molybdenum disilicide in No. 139, Ru$_{\mathrm{i}}$ / optB86b-vdW on r2SCAN geometries (remark: not checked against measurements; may not be converged with the cell's size) / heat of solution of Ru from bulk ruthenium: 5.08 eV
aluminum in No. 225, B$_{\mathrm{i}}$, most favorable site, B 6-fold coordinated to Al, μ_B referenced to B$_{2}$H$_{6}$ consumed and H$_{2}$ formed / r²SCAN (remark: this method missed its lab check on heats of solution) / E$_{sol}$ (no ZPE): 1.66 eV / E$_{sol}$ (with ZPE): 1.32 eV
titanium monocarbide in No. 225, Zn$_{\mathrm{C}}$ / optB86b-vdW on r2SCAN geometries (remark: not checked against measurements) / Zn impurity formation energy, referenced to bulk Zn and diamond: 3.36 eV
an extra Cu atom in amorphous CaMgSi2O6, charge 0, mean over cells' lowest sites / PBEsol on r2SCAN geometries (remark: not checked against measurements; a learned potential made the glass) / formation energy with μ_Cu = E(bulk Cu): 2.87 eV / solution energy relative to a free Cu atom: -1.21 eV
one excess La atom in methyl-terminated silicate glass (SiCOH) having 2 methyl groups per 3 Si atoms, q = +2 e, Fermi level in mid-gap, arithmetic mean over the global-minimum sites of the cells / r2SCAN+rVV10 on r2SCAN geometries (remark: not checked against measurements; the glass is a bond-switching model) / formation energy with μ_La = E(bulk La): 0.18 eV / solution energy relative to a free La atom: -4.04 eV
zirconium in No. 194, H$_{\mathrm{i}}$, minimum-energy configuration, H uptake from H$_{2}$ gas / RPBE on rescaled r2SCAN geometries / E$_{sol}$ (no ZPE): -0.33 eV / energy of dissolution (r2SCAN ZPVE included): -0.24 eV
BPSG (Si$_{28}$B$_{6}$P$_{4}$O$_{75}$ model, Si:B:P = 14:3:2), one CO2 molecule, at the minimum-energy site of one simulation cell, centre 2.71 Å from the closest atom of the guest-free glass, closest contact C···O = 2.77 Å / r2SCAN+rVV10 (remark: not checked against measurements; the glass is a bond-switching model) / solution energy (relative to the free gas, negative if bound): -0.52 eV / ZPE correction to the solution energy: 0.03 eV
copper dialuminide in No. 140, bromine trapped by the copper vacancy, Br with 6 Al and 2 Cu neighbors, one Al having left its site to become an antisite on the Cu sublattice, including vacancy formation, Br from HBr with H$_{2}$ as by-product, Cu chemical potential from pure Cu / RPBE on rescaled r2SCAN geometries (remark: not checked against measurements) / E$_{sol}$ (no ZPE): 2.89 eV / energy of dissolution (r2SCAN ZPVE included): 2.89 eV
tantalum monocarbide in No. 225, nitrogen trapped by the tantalum vacancy, N with 5 Ta in its first shell, host C relaxed away from lattice positions, Ta vacancy formation included, NH$_{3}$ dissociating into dissolved N and free H$_{2}$, elemental Ta reference / r2SCAN+rVV10 on rescaled r2SCAN geometries (remark: not checked against measurements) / E$_{sol}$ (no ZPE): 5.59 eV / energy of dissolution (r2SCAN ZPVE included): 5.15 eV
an extra Sn atom in fluorosilicate glass (SiOF) with 7% F, charge 0, mean over cells' lowest sites / PBEsol on r2SCAN geometries (remark: not checked against measurements; the glass is a bond-switching model) / formation energy with μ_Sn = E(bulk Sn): 2.74 eV / solution energy relative to a free Sn atom: -0.83 eV
nickel in No. 225, vacancy-trapped nitrogen, ferromagnetic, N with 5 Ni neighbors, vacancy formation included, N referenced to gas-phase N$_{2}$ / PBEsol on rescaled RPBE geometries (remark: not checked against measurements) / E$_{sol}$ (no ZPE): 1.64 eV / dissolution energy with RPBE zero-point correction: 1.66 eV
silicon oxycarbide (amorphous, 9 at% C, 0 at% H, model formula Si$_{42}$C$_{10}$O$_{64}$), one HCl molecule, at the minimum-energy site of one simulation cell, centre 3.29 Å from the closest atom of the guest-free glass, closest contact H···O = 2.17 Å / r2SCAN on r2SCAN+rVV10 geometries (remark: not checked against measurements; the glass is a bond-switching model; for the intact gas, which may also react with the glass) / solution energy (relative to the free gas, negative if bound): -0.25 eV
metallic rhodium in No. 225, vacancy-trapped sulfur, S coordinated by 8 Rh, vacancy formation energy included, S from H$_{2}$S releasing H$_{2}$ / RPBE on rescaled r2SCAN geometries (remark: not checked against measurements) / E$_{sol}$ (no ZPE): 1.43 eV / energy of dissolution (r2SCAN ZPVE included): 1.33 eV
vanadium in No. 229, vacancy-trapped carbon, C adjacent to 6 V, including the cost of creating the vacancy, diamond as the carbon source / PBEsol on rescaled r2SCAN geometries (remark: not checked against measurements; run without spin, though r2SCAN would give the crystal moments) / E$_{sol}$ (no ZPE): 1.15 eV
WN in Pm-3m, Al on W's site / r²SCAN (remark: not checked against measurements) / Al impurity formation energy, referenced to bulk Al and bulk W: 0.63 eV
CH$_{2}$-bridged OSG (SiCOH) with CH$_{2}$ at 25% of the bridging sites (modeled as Si$_{32}$C$_{16}$O$_{48}$H$_{32}$), one triplet O2 molecule, at the minimum-energy site of one simulation cell, centre 2.69 Å from the closest atom of the guest-free glass, closest contact O···H = 2.76 Å / r2SCAN+rVV10 (remark: not checked against measurements; the glass is a bond-switching model; the search can miss sites where the gas takes an electron or reacts) / solution energy (relative to the free gas, negative if bound): -0.25 eV / ZPE correction to the solution energy: 0.02 eV
platinum in No. 225, N$_{\mathrm{i}}$, most favorable site, N 4-fold coordinated to Pt, μ_N referenced to NH$_{3}$ consumed and H$_{2}$ formed / r2SCAN+rVV10 on rescaled r2SCAN geometries (remark: the same calculation in r2SCAN missed its lab check on heats of solution; run without spin, though r2SCAN would give the crystal moments) / E$_{sol}$ (no ZPE): 2.92 eV / energy of dissolution (r2SCAN ZPVE included): 2.53 eV
porous organosilicate glass (SiCOH) with two methyl groups to three Si (modelled as Si27C18O45H54), one HF molecule, at one cell's lowest site, centred 2.62 Å from the nearest atom of the undisturbed glass, closest contact H to O 1.66 Å / r2SCAN on r2SCAN+rVV10 geometries (remark: not checked against measurements; the glass is a bond-switching model) / solution energy (relative to the free gas, negative if bound): -0.41 eV
trinickel silicide in No. 221, fluorine trapped by the silicon vacancy, vacancy creation plus F insertion beside 12 Ni, HF dissociating to supply F and give off H$_{2}$, removed Si at the pure element's chemical potential / RPBE on rescaled r2SCAN geometries (remark: not checked against measurements; it has a very soft mode at the vacancy, so its vibrations are rough) / energy of dissolution (r2SCAN ZPVE included): 5.19 eV
isolated Na atom dissolved in a-SiOₓ of composition x = 1.5, q = +1 e, Fermi level in mid-gap, arithmetic mean over the global-minimum sites of the cells / r2SCAN+rVV10 on r2SCAN geometries (remark: not checked against measurements; the glass is a bond-switching model) / formation energy with μ_Na = E(bulk Na): -1.11 eV / solution energy relative to a free Na atom: -2.24 eV
ZrN in Fm-3m, interstitial F, most stable site, F next to 4 Zr and 4 N, F taken from HF with release of H2 / r²SCAN (remark: not checked against measurements) / E$_{sol}$ (no ZPE): 2.57 eV / E$_{sol}$ (with ZPE): 2.56 eV
antimony interstitial in amorphous Al$_{2}$O$_{3}$, q = +4 e, Fermi level in mid-gap, arithmetic mean over the global-minimum sites of the cells / PBEsol on r2SCAN geometries (remark: not checked against measurements; a learned potential made the glass; charge or spin leaves the guest in some cells; an electronic state is unsure) / formation energy with μ_Sb = E(bulk Sb): 5.50 eV / solution energy relative to a free Sb atom: 2.40 eV
iridium interstitial in amorphous Cu$_{50}$Ta$_{50}$, seeded in the largest open-volume sites and relaxed, site-averaged / r²SCAN (remark: not checked against measurements; a learned potential made the glass) / formation energy with μ_Ir = E(bulk Ir): -0.66 eV
titanium interstitial in amorphous Ta$_{2}$N, seeded in the largest open-volume sites and relaxed, site-averaged / r²SCAN (remark: not checked against measurements; a learned potential made the glass; the glass settled further at some sites) / formation energy with μ_Ti = E(bulk Ti): -0.83 eV
Ti5Si3 in P63/mcm, Na on Si's site, rich limits set by the pure elements or spontaneous vacancies, ignoring other compounds / PBEsol on r2SCAN geometries (remark: not checked against measurements) / dissolution energy of Na from bulk Na (Ti-rich): 3.59 eV / dissolution energy of Na from bulk Na (Si-rich): 5.83 eV
ruthenium interstitial in amorphous Ni$_{50}$Zr$_{50}$, seeded in the largest open-volume sites and relaxed, site-averaged / PBEsol on r2SCAN geometries (remark: not checked against measurements; a learned potential made the glass) / formation energy with μ_Ru = E(bulk Ru): -0.27 eV
aluminum interstitial in amorphous InGaZnO$_{4}$, q = +3 e, Fermi level in mid-gap, arithmetic mean over the global-minimum sites of the cells / PBEsol on r2SCAN geometries (remark: not checked against measurements; a learned potential made the glass) / formation energy with μ_Al = E(bulk Al): -6.59 eV / solution energy relative to a free Al atom: -10.40 eV
copper interstitial in amorphous As$_{2}$Se$_{3}$, q = -1 e, Fermi level in mid-gap, arithmetic mean over the global-minimum sites of the cells / DD-PBE0 on r2SCAN geometries (remark: not checked against measurements; a learned potential made the glass; the guest binds to a flaw of the glass in some cells) / solution energy relative to a free Cu atom: -3.43 eV
TaN in P-6m2, O trapped at a vacancy of N, O next to 6 Ta and 8 N, including the vacancy's formation, O taken from H2O with release of H2, removed N referred to the pure element / PBEsol on rescaled r2SCAN geometries (remark: not checked against measurements) / E$_{sol}$ (no ZPE): 2.09 eV / energy of dissolution (r2SCAN ZPVE included): 1.88 eV
IrO2 in P42/mnm, W on Ir's site, rich limits set by the pure elements or spontaneous vacancies, ignoring other compounds / optB86b-vdW on r2SCAN geometries (remark: not checked against measurements) / dissolution energy of W from bulk W (Ir-rich): -3.33 eV / dissolution energy of W from bulk W (O-rich): -6.17 eV
iridium in No. 225, N$_{\mathrm{i}}$, most favorable site, N 4-fold coordinated to Ir, μ_N referenced to NH$_{3}$ consumed and H$_{2}$ formed / PBEsol on rescaled r2SCAN geometries (remark: the same calculation in r2SCAN missed its lab check on heats of solution) / E$_{sol}$ (no ZPE): 4.08 eV / energy of dissolution (r2SCAN ZPVE included): 3.71 eV
amorphous SiBCN with 8% H and one added Mg atom, q = +2 e, Fermi level in mid-gap, arithmetic mean over the global-minimum sites of the cells / r²SCAN (remark: not checked against measurements; the glass is a bond-switching model; the guest binds to a flaw of the glass in some cells; the glass settled further in some cells) / formation energy with μ_Mg = E(bulk Mg): -0.74 eV / solution energy relative to a free Mg atom: -2.45 eV